Computed values

[r2SCAN] Hf3Ta2Ga3 [P-31m]: cell parameter a = 7.878 Å, cell parameter along the c axis = 5.432 Å
[r2SCAN] Ni2CuAl [No. 166], Ag dopant on a Ni site (next to 3 Al and 9 Ni), 25% Ag doping: cell parameter a = 2.670 Å, cell parameter along the c axis = 49.43 Å, mean dopant–neighbour distance over the 12 closest atoms = 2.717 Å, relative change in volume per atom = 9.205 %
[r²SCAN+D3(BJ)] TaGeTe4 [No. 36]: cell parameter a = 3.828 Å, unit-cell edge length b = 16.20 Å, cell parameter along the c axis = 10.89 Å, D_calc = 7.511 g/cm³, average distance from each atom to its closest neighbor = 2.754 Å, mean interlayer distance = 8.100 Å
[HSE06] Li2HfCl6, Se dopant on a Cl site in a sheet, site fraction 1/24: cell parameter a = 6.377 Å, height difference Δz between the highest and lowest atoms = 3.224 Å, mean dopant–neighbour distance over the 3 closest atoms = 2.848 Å, per-atom area change ΔA/A0 = 0.379 %
[r²SCAN+D3(BJ)] Ga4Al4Te3Se5 [No. 156], As dopant on a Te site (site 1 of 3), site fraction 1/9: cell parameter a = 3.860 Å, cell parameter along the c axis = 32.85 Å, mean dopant–neighbour distance over the 3 closest atoms = 2.417 Å, relative change in volume per atom = -1.609 %
[r2SCAN] Hf2RhNiCu2Al2 [No. 115], Pd dopant on a Rh site, site fraction 1/4: cell parameter a = 4.361 Å, cell parameter along the c axis = 6.187 Å, mean dopant–neighbour distance over the 8 closest atoms = 2.710 Å, relative change in volume per atom = 0.298 %
[r²SCAN+D3(BJ)] HHgOF [No. 19], Br dopant on an O site, site fraction 1/8: cell parameter a = 4.838 Å, unit-cell edge length b = 6.115 Å, cell parameter along the c axis = 7.095 Å, mean nearest-neighbor distance dNN of the dopant site = 1.990 Å, relative change in volume per atom = 4.187 %
[PBEsol] In2TiF6 [No. 12]: cell parameter a = 6.669 Å, unit-cell edge length b = 7.508 Å, cell parameter along the c axis = 6.749 Å, D_calc = 4.156 g/cm³, average distance from each atom to its closest neighbor = 2.014 Å, interaxial angle β in the conventional cell = 112.2 °
[PBEsol] Mg3Cd3Zn2O8 [No. 38]: cell parameter a = 3.141 Å, unit-cell edge length b = 6.317 Å, cell parameter along the c axis = 17.68 Å
[r2SCAN] SC16 GaAs, Ge dopant on a Ga site, 6.25% Ge doping: cell parameter a = 6.975 Å, mean dopant–neighbour distance over the 4 closest atoms = 2.547 Å, relative change in volume per atom = 0.467 %
[r2SCAN] wurtzite-stannite Cu2CdSiS4, Mn dopant on a Si site, site fraction 1/4: cell parameter a = 7.623 Å, unit-cell edge length b = 6.460 Å, cell parameter along the c axis = 6.278 Å, mean dopant–neighbour distance over the 4 closest atoms = 2.281 Å, relative change in volume per atom = 1.115 %
[PBEsol] LaCO [No. 12]: cell parameter a = 7.014 Å, unit-cell edge length b = 3.968 Å, cell parameter along the c axis = 7.264 Å
[r²SCAN+rVV10] SnSb4Se7 [No. 164], As dopant on a Se site (site 4 of 4), site fraction 1/28: cell parameter a = 4.053 Å, cell parameter along the c axis = 22.60 Å, mean dopant–neighbour distance over the 6 closest atoms = 2.899 Å, relative change in volume per atom = -0.819 %
[r2SCAN] NiSe2O5 [C2/c], Ga substituting for Ni, 1 in 4: cell parameter a = 7.936 Å, unit-cell edge length b = 10.32 Å, cell parameter along the c axis = 5.827 Å, mean dopant–neighbour distance over the 6 closest atoms = 1.995 Å, relative change in volume per atom = -0.252 %
[r2SCAN] Pd2Cu3 [No. 12], Ni dopant on a Pd site, site fraction 1/12: cell parameter a = 8.215 Å, unit-cell edge length b = 3.730 Å, cell parameter along the c axis = 5.821 Å, mean dopant–neighbour distance over the 12 closest atoms = 2.583 Å, relative change in volume per atom = -1.216 %
[PBEsol] V2Co2PtNi3 [No. 107]: cell parameter a = 3.554 Å, cell parameter along the c axis = 14.64 Å, D_calc = 10.61 g/cm³, average distance from each atom to its closest neighbor = 2.490 Å, average distance from Co to its 12 nearest neighbors = 2.514 Å
[PBEsol] TbAl2 [Fd-3m]: cell parameter a = 7.774 Å; vs measured: a = 7.87 Å
[r2SCAN] Sc6SiSe3S2 [No. 12]: cell parameter a = 6.567 Å, unit-cell edge length b = 11.37 Å, cell parameter along the c axis = 6.657 Å, D_calc = 4.236 g/cm³, average distance from each atom to its closest neighbor = 2.641 Å, interaxial angle β in the conventional cell = 109.2 °
[r2SCAN] RuSn2 [No. 140], Fe dopant on a Sn site, site fraction 1/16: cell parameter a = 6.343 Å, cell parameter along the c axis = 5.773 Å, mean dopant–neighbour distance over the 15 closest atoms = 3.200 Å, relative change in volume per atom = -1.149 %
[r2SCAN] SnSi5C4Ge2 [Pmm2], B substituting for C (site 1 of 4), 1 in 16: cell parameter a = 3.411 Å, unit-cell edge length b = 3.406 Å, cell parameter along the c axis = 14.88 Å, mean dopant–neighbour distance over the 4 closest atoms = 2.021 Å, relative change in volume per atom = 0.780 %
[PBEsol] ReAuGa2 [Pmma]: cell parameter a = 6.751 Å, unit-cell edge length b = 2.766 Å, cell parameter along the c axis = 6.774 Å, D_calc = 13.72 g/cm³, average distance from each atom to its closest neighbor = 2.586 Å, average distance from Re to its 12 nearest neighbors = 2.733 Å
[r2SCAN] Sc2Au4ZnGa [R-3m]: cell parameter a = 4.630 Å, cell parameter along the c axis = 22.68 Å, D_calc = 11.98 g/cm³, average distance from each atom to its closest neighbor = 2.806 Å, shortest nearest-neighbor distance = 2.783 Å
[r2SCAN] Sb4Te3 [R-3m]: cell parameter a = 4.316 Å, cell parameter along the c axis = 43.40 Å; vs measured: a = 4.26, c = 41.55 Å (laitakarite type)
[r2SCAN] Sc4RuRh2Sn [R-3m], Zn substituting for Sn, 1 in 4: cell parameter a = 4.619 Å, cell parameter along the c axis = 22.94 Å, mean dopant–neighbour distance over the 14 closest atoms = 3.041 Å, relative change in volume per atom = -1.500 %
[r2SCAN] tetragonal InTe [No. 140], Sb dopant on an In site (4-fold site), site fraction 1/16 (remark: doubtful: two programs disagree under PBEsol): cell parameter a = 8.587 Å, cell parameter along the c axis = 7.268 Å, relative change in volume per atom = 0.329 %
[r²SCAN+D3(BJ)] Hf3ZrSe6Te2 [No. 8]: cell parameter a = 14.40 Å, unit-cell edge length b = 3.814 Å, cell parameter along the c axis = 13.21 Å, D_calc = 6.969 g/cm³, average distance from each atom to its closest neighbor = 2.693 Å, interaxial angle β in the conventional cell = 117.1 °
[r2SCAN] Sn3Ge5Si4 [Pm], B substituting for Si (next to 3 Ge and 1 Si), 12.5% B: cell parameter a = 7.015 Å, unit-cell edge length b = 4.037 Å, cell parameter along the c axis = 10.08 Å, mean dopant–neighbour distance over the 4 closest atoms = 2.190 Å, relative change in volume per atom = -3.343 %
[PBEsol] SnGe3Se2Te2 [Pm]: cell parameter a = 4.191 Å, unit-cell edge length b = 4.104 Å, cell parameter along the c axis = 11.84 Å
[r2SCAN] LuTlS2 [No. 166], Cd dopant on a Tl site, site fraction 1/7: cell parameter a = 3.920 Å, cell parameter along the c axis = 22.42 Å, mean dopant–neighbour distance over the 6 closest atoms = 3.171 Å, relative change in volume per atom = -0.967 %
[r2SCAN] Zn3Ga2Ge3N8 [No. 35]: cell parameter a = 6.379 Å, unit-cell edge length b = 6.383 Å, cell parameter along the c axis = 9.085 Å
[r²SCAN+D3(BJ)] WMoS3Se [No. 187], Ti dopant on a W site (site 2 of 2), site fraction 1/6: cell parameter a = 3.216 Å, cell parameter along the c axis = 24.91 Å, mean dopant–neighbour distance over the 6 closest atoms = 2.423 Å, relative change in volume per atom = 0.334 %
[r2SCAN] CoNi [No. 62]: cell parameter a = 4.215 Å, unit-cell edge length b = 4.007 Å, cell parameter along the c axis = 5.025 Å, D_calc = 9.206 g/cm³, average distance from each atom to its closest neighbor = 2.441 Å, shortest nearest-neighbor distance = 2.437 Å